Calculated properties

According to r2SCAN, Ir3RhCo4Al8 (space group #123) (remark: doubtful) has a density of states within about 0.4 eV of the Fermi energy of 0.237 states/eV per atom, a spin polarization P close to the Fermi level of 27.43 %, a largest atomic spin magnetic moment of 0.842 μB and an E_mix (ref. RhCoAl2 and IrCoAl2, both P4/mmm) of -5.671 meV per atom.

According to HSE06, the point defect Sc_Zn^{0} in ScCuZnAl (space group #216) (32 atoms/cell) has a density of states within about 0.4 eV of the Fermi energy of 0.324 states/eV per atom.

According to r2SCAN+SOC, the point defect Cu_Al^{0} (site 1 of 3) in La2Ir3CuAl4 (space group #21) (30 atoms/cell) has a density of states within about 0.4 eV of the Fermi energy of 0.591 states/eV per atom.

At the r2SCAN level, the point defect Ga_Ge (site 4 of 9) in ordered Ge0.9Si0.1 (space group #8) (1-in-45 replacement) shows a lattice constant a of 13.25 Å, a unit-cell edge length b of 3.993 Å, a c of 9.776 Å, a mean dopant-site bond length (CN = 4) of 2.433 Å and a ΔV_atom/V_atom of -0.003 %.

According to LDA, VMoB2 (space group #26) (remark: doubtful: it includes the strain energy of another functional's geometry) has a formation energy from the elements of -0.72 eV/atom.

According to HISS, the Cs2BaSn2S4(0 1 0) surface (space group #12) (film thickness 6.2 Å) (remark: doubtful: it includes the strain energy of another functional's geometry) has a γ_surf of 0.30 J m-2.

At the PBEsol level, the (100) surface of Co2PtPd (space group P4/nmm) (8.0 Å film) shows a density of states within about 0.2 eV of the Fermi energy of 1.177 states/eV per atom, a spin polarization P close to the Fermi level of -63.49 % and a largest atomic spin magnetic moment of 2.021 μB.

At the HLE17 level, a sheet of BiSb3Se4Te2 (space group Cm) (2 layers) (remark: doubtful) shows an EA of 5.77 eV.

At the PET-OMat-S+D3(BJ) (machine-learned potential) level, SrCa2Te3 (space group Immm) shows a bulk modulus B_0 of 40 GPa.

At the HSE06 level, a 2D sheet of In2Sb4Se4Te5 (remark: doubtful) shows an ionisation energy of 5.44 eV.

According to LDA, the ZrNbMn2(1 1 0) surface (space group #123) (film thickness 8.7 Å) has a vacuum work function of 4.00 eV.

At the rVV10 level, V2NbWTe8 (space group #25) shows a lattice constant a of 3.666 Å, a unit-cell edge length b of 13.90 Å, a c of 6.339 Å, a calculated density of 7.195 g/cm3, an average nearest-neighbor distance ⟨d_NN⟩ of 2.761 Å and a mean separation ⟨d⟩ between tungsten and its 6 closest neighbors of 2.782 Å.

According to r2SCAN, the point defect Pb_As in lautite (CuAsS) (1-in-16 replacement) has a lattice constant a of 11.37 Å, a unit-cell edge length b of 3.795 Å, a c of 5.425 Å, a mean dopant-site bond length (CN = 4) of 2.704 Å and a ΔV_atom/V_atom of 1.241 %.

At the r2SCAN level, the point defect Ca_Sn in columbite-type SnO2 (1-in-8 replacement) shows a lattice constant a of 4.739 Å, a unit-cell edge length b of 5.899 Å, a c of 5.323 Å, a mean dopant-site bond length (CN = 6) of 2.285 Å and a ΔV_atom/V_atom of 4.541 %.

At the LDA level, the point defect Bi_Si in Ag2CdSiS4 (space group #31) (1-in-4 replacement) shows a total magnetic moment per cell of 0.926 μB and a largest atomic spin magnetic moment of 0.185 μB.

At the SCAN+rVV10 level, the ordered Ba0.75Sr0.25(1 0 0) surface (space group #12) (film thickness 15.3 Å) shows a theoretical band-gap energy of 0.00 eV.